| compound | symmetry | case | theory | remark | result |
|---|---|---|---|---|---|
| gaseous ZrCpF | - | name: (cyclopentadienyl)fluorozirconium | r2SCAN-D4//ωB97X-D3(BJ) | not checked against measurements; a ground state's spin is unsure | adiabatic electron affinity E_ea 0.67 eV; vertical photodetachment energy of the anion 0.70 eV |
| bare Si(100) slab with p(2×2) dimer buckling | - | Cl atom (bonded to Si of the surface; one of 2 alike) of reacted ZrCl4 (split into Cl2Zr (on Si) and 2 × Cl (on Si)), coverage 0.85 per nm² | HSE06 ΔSCF on r2SCAN+rVV10 geometries | not checked against measurements; other products may be lower | Cl 2p3/2 XPS chemical shift referenced to the Cl atom bonded to Zr in the free ZrCl₄ molecule -2.18 eV |
| ZnO | P63mc | I1 stacking fault on (0001), under 3% compressive strain along the plane's normal, counting the work against that constant stress | HSE06 on r2SCAN geometries | - | potential energy offset for electrons across the fault, cation-face side minus anion-face side -0.128 eV |
| a 3-atom Ru cluster on bare AlN(10-10) | - | unreacted with the surface | GGA-PBEsol | the same calculation in r2SCAN+rVV10 missed its lab check; the flat form isn't level | energy of the heaped or upright form less the flat-lying form 0.68 eV |